Calculated properties

We ran optB88-vdW//rev-vdW-DF2 on the reaction Rh(EtCp)(chd)* + O* → Rh(EtCp)* + cyclo[CH(O)CH2CH2CHCHCH]* on Rh(111) (chd: 1,3-cyclohexadiene) (remark: the same calculation in rev-vdW-DF2 missed its lab check; the path may rise further; only an estimate, as no saddle converged) and found that its activation energy Ea (reference: reactants adsorbed separately) is 0.84 eV. When the reaction Ru(PhEt)(chd)* + O* → Ru(chd)* + cyclo[C(CH2CH3)(O)CHCHCHCHCH]* on Ru(0001) (PhEt: ethylbenzene, chd: 1,3-cyclohexadiene) is calculated with optB88-vdW//rev-vdW-DF2 (remark: the same calculation in rev-vdW-DF2 missed its lab check; the path may rise further; only an estimate, as no saddle converged), the activation energy Ea (reference: reactants adsorbed separately) is 2.00 eV.